Simulation summary

Within Boltzmann equation in r²SCAN, Be6SiO8 (P-42m) (temperature: 300) is found to have an average κ_L at room temperature (BTE, r2SCAN) of 103.06 W/mK, a smallest principal value of the lattice thermal conductivity tensor at room temperature from the Boltzmann transport equation with r²SCAN of 100.74 W/mK, a κ_L,max/κ_L,min at room temperature (r2SCAN, BTE) of 1.07, a mean relative spectral width of the phonon modes at room temperature from Boltzmann transport theory at the r²SCAN level of 0.25 % and a relative coherence contribution to the lattice thermal conductivity at room temperature (BTE, r2SCAN) of 0.46 %.

ScTiO₂(BO₃) (Cc) (temperature: 300, grain: 20) was studied in Boltzmann equation in r²SCAN, where its average κ_L at room temperature (BTE, r2SCAN) equals 5.30 W/mK, its smallest principal value of the lattice thermal conductivity tensor at room temperature from the Boltzmann transport equation with r²SCAN equals 4.54 W/mK, its κ_L,max/κ_L,min at room temperature (r2SCAN, BTE) equals 1.35, its mean relative spectral width of the phonon modes at room temperature from Boltzmann transport theory at the r²SCAN level equals 2.09 %, its relative coherence contribution to the lattice thermal conductivity at room temperature (BTE, r2SCAN) equals 11.62 % and its isotropically averaged lattice contribution to the thermal conductivity for a crystallite size of 20 nm at room temperature (DFT, r2SCAN) equals 2.9 W/mK.

Within Boltzmann equation in r²SCAN+rVV10, gold monosulfide (AuS) (C2/m) (temperature: 300) is found to have an average κ_L at room temperature (BTE, r2SCAN) of 13.38 W/mK, a smallest principal value of the lattice thermal conductivity tensor at room temperature from the Boltzmann transport equation with r²SCAN of 2.01 W/mK, a κ_L,max/κ_L,min at room temperature (r2SCAN, BTE) of 13.80, a mean relative spectral width of the phonon modes at room temperature from Boltzmann transport theory at the r²SCAN level of 0.61 % and a relative coherence contribution to the lattice thermal conductivity at room temperature (BTE, r2SCAN) of 0.30 %.

Within Boltzmann equation in r²SCAN, ThMnSbN (P4/nmm) (temperature: 300) (remark: without scattering by spins) is found to have an average κ_L at room temperature (BTE, r2SCAN) of 7.92 W/mK, a minimum over directions of the r2SCAN lattice thermal conductivity (LTC) at room temperature of 2.62 W/mK and a lattice thermal conductivity anisotropy κ_max/κ_min at room temperature (r2SCAN) of 4.

aluminum antimonate (AlSbO₄) (Cmmm) (temperature: 300) was studied in Boltzmann equation in r²SCAN, where its average κ_L at room temperature (BTE, r2SCAN) equals 43.93 W/mK, its minimum over directions of the r2SCAN lattice thermal conductivity (LTC) at room temperature equals 27.7 W/mK, its κ_L,max/κ_L,min at room temperature (r2SCAN, BTE) equals 2.10, its mean relative spectral width of the phonon modes at room temperature from Boltzmann transport theory at the r²SCAN level equals 0.76 % and its relative coherence contribution to the lattice thermal conductivity at room temperature (BTE, r2SCAN) equals 0.62 %.

YCuTe₂ (P3m1) (temperature: 300) was studied in Boltzmann equation in r²SCAN, where its average κ_L at room temperature (BTE, r2SCAN) equals 3.87 W/mK, its smallest principal value of the lattice thermal conductivity tensor at room temperature from the Boltzmann transport equation with r²SCAN equals 3.11 W/mK, its κ_L,max/κ_L,min at room temperature (r2SCAN, BTE) equals 1.37, its mean relative spectral width of the phonon modes at room temperature from Boltzmann transport theory at the r²SCAN level equals 2.04 % and its relative coherence contribution to the lattice thermal conductivity at room temperature (BTE, r2SCAN) equals 2.25 %.

Within Boltzmann equation in r²SCAN, GdYH₂O₂ (I4̄2d) (temperature: 300) (remark: without scattering by spins) is found to have an average κ_L at room temperature (BTE, r2SCAN) of 20.46 W/mK, a minimum over directions of the r2SCAN lattice thermal conductivity (LTC) at room temperature of 20.4 W/mK and a κ_L,max/κ_L,min at room temperature (r2SCAN, BTE) of 1.01.

NaAlSn₅ (P1) (temperature: 300) was studied in Boltzmann equation in r²SCAN+rVV10, where its average κ_L at room temperature (BTE, r2SCAN) equals 1.18 W/mK, its smallest principal value of the lattice thermal conductivity tensor at room temperature from the Boltzmann transport equation with r²SCAN equals 0.94 W/mK, its κ_L,max/κ_L,min at room temperature (r2SCAN, BTE) equals 1.47, its mean relative spectral width of the phonon modes at room temperature from Boltzmann transport theory at the r²SCAN level equals 5.24 % and its relative coherence contribution to the lattice thermal conductivity at room temperature (BTE, r2SCAN) equals 7.80 %.

Within Boltzmann equation in r²SCAN, Cs₃CuSn₄ (Pmmn) (temperature: 300) is found to have an average κ_L at room temperature (BTE, r2SCAN) of 0.41 W/mK, a smallest principal value of the lattice thermal conductivity tensor at room temperature from the Boltzmann transport equation with r²SCAN of 0.25 W/mK, a κ_L,max/κ_L,min at room temperature (r2SCAN, BTE) of 2.73, a r2SCAN average phonon linewidth-to-frequency ratio at room temperature of 4.7 % and an off-diagonal share of κ_lat at room temperature with the r2SCAN meta-GGA of 14 %.

Within Boltzmann equation in r²SCAN+rVV10, LiCuAsP₃ (P2₁) (temperature: 300) is found to have an average κ_L at room temperature (BTE, r2SCAN) of 4.22 W/mK, a smallest principal value of the lattice thermal conductivity tensor at room temperature from the Boltzmann transport equation with r²SCAN of 2.87 W/mK, a κ_L,max/κ_L,min at room temperature (r2SCAN, BTE) of 1.81, a mean relative spectral width of the phonon modes at room temperature from Boltzmann transport theory at the r²SCAN level of 1.49 % and a relative coherence contribution to the lattice thermal conductivity at room temperature (BTE, r2SCAN) of 2.57 %.

Within Boltzmann equation in r²SCAN+rVV10, ReAlSi (I4mm) (temperature: 300, grain: 20) is found to have an average κ_L at room temperature (BTE, r2SCAN) of 25.04 W/mK, a smallest principal value of the lattice thermal conductivity tensor at room temperature from the Boltzmann transport equation with r²SCAN of 23.93 W/mK, a κ_L,max/κ_L,min at room temperature (r2SCAN, BTE) of 1.07, a mean relative spectral width of the phonon modes at room temperature from Boltzmann transport theory at the r²SCAN level of 0.60 %, a relative coherence contribution to the lattice thermal conductivity at room temperature (BTE, r2SCAN) of 0.28 % and an average lattice thermal conductivity at room temperature for a grain size of 20 nm (r2SCAN+rVV10) of 7.46 W/mK.

ScIn₁₇N₁₈ (R3m) (temperature: 300, grain: 20) was studied in Boltzmann equation in r²SCAN+rVV10, where its average κ_L at room temperature (BTE, r2SCAN) equals 57.72 W/mK, its smallest principal value of the lattice thermal conductivity tensor at room temperature from the Boltzmann transport equation with r²SCAN equals 54.93 W/mK, its κ_L,max/κ_L,min at room temperature (r2SCAN, BTE) equals 1.15, its mean relative spectral width of the phonon modes at room temperature from Boltzmann transport theory at the r²SCAN level equals 0.23 % and its average lattice thermal conductivity at room temperature for a grain size of 20 nm (r2SCAN+rVV10) equals 7.29 W/mK.

GeSiTe₃ (P3̄) (temperature: 300) was studied in Boltzmann equation in r²SCAN+rVV10, where its average κ_L at room temperature (BTE, r2SCAN) equals 0.96 W/mK, its smallest principal value of the lattice thermal conductivity tensor at room temperature from the Boltzmann transport equation with r²SCAN equals 0.69 W/mK, its κ_L,max/κ_L,min at room temperature (r2SCAN, BTE) equals 1.57, its mean relative spectral width of the phonon modes at room temperature from Boltzmann transport theory at the r²SCAN level equals 1.97 % and its relative coherence contribution to the lattice thermal conductivity at room temperature (BTE, r2SCAN) equals 7.06 %.

Measurements on CdTe (F-43m) find a thermal conductivity of 0.06 W/(cm K) (zincblende). Within Boltzmann equation in r²SCAN+rVV10, cadmium telluride (CdTe) (temperature: 300) is found to have an average κ_L at room temperature (BTE, r2SCAN) of 5.58 W/mK, a smallest principal value of the lattice thermal conductivity tensor at room temperature from the Boltzmann transport equation with r²SCAN of 5.58 W/mK, a κ_L,max/κ_L,min at room temperature (r2SCAN, BTE) of 1.00, a mode-averaged phonon linewidth normalized by frequency at room temperature in r2SCAN with van der Waals corrections of 2.7 % and a relative coherence contribution to the lattice thermal conductivity at room temperature (BTE, r2SCAN) of 1.59 %.

Within Boltzmann equation in r²SCAN+rVV10, ReTcSe2S2 (P-1) (temperature: 300) is found to have an average κ_L at room temperature (BTE, r2SCAN) of 25.54 W/mK, a smallest principal value of the lattice thermal conductivity tensor at room temperature from the Boltzmann transport equation with r²SCAN of 1.18 W/mK, a κ_lat anisotropy (most conductive over least conductive direction) at room temperature in r2SCAN with a dispersion correction of 35.2, a mode-averaged phonon linewidth normalized by frequency at room temperature in r2SCAN with van der Waals corrections of 0.3 % and a relative coherence contribution to the lattice thermal conductivity at room temperature (BTE, r2SCAN) of 1.00 %.

Within Boltzmann equation in r²SCAN+rVV10, CsDyCdTe₃ (Cmcm) (temperature: 300) is found to have an average κ_L at room temperature (BTE, r2SCAN) of 1.06 W/mK, a smallest principal value of the lattice thermal conductivity tensor at room temperature from the Boltzmann transport equation with r²SCAN of 0.46 W/mK, a κ_L,max/κ_L,min at room temperature (r2SCAN, BTE) of 3.44, a mode-averaged phonon linewidth normalized by frequency at room temperature in r2SCAN with van der Waals corrections of 2.1 % and a relative coherence contribution to the lattice thermal conductivity at room temperature (dispersion-corrected r2SCAN) of 7.00 %.